DFT results

| formula | space group | theory | result |
|---|---|---|---|
| GaScN₂ | No. 160 | PBEsol | cell volume per atom 12.8 Å3/atom |
| GeSbF5 | C2/c | LDA | electron band mass 0.56 m0 |
| TaRhBa₂O₆ | No. 225 | r2SCAN | formation energy per atom -2.74 eV/atom |
| chalcopyrite GaCuTe₂ | - | r2SCAN | cell volume per atom 27.3 Å3/atom |